DFT results

Mg3ZnO4 in Pm-3m, No. 221 by PET-OMat-S (machine-learned potential) => E_mix (ref. MgO and ZnO, both Fm-3m) -5.332 meV atom⁻¹
MgZnO2 in P4/mmm, No. 123 by PBE+D3 (remark: doubtful: it includes the strain energy of another functional's geometry) => E_mix (ref. MgO and ZnO, both Fm-3m) -1.780 meV atom⁻¹
MgZn3O4 in Pm-3m, No. 221 by LDA => E_mix (ref. MgO and ZnO, both Fm-3m) -10.46 meV atom⁻¹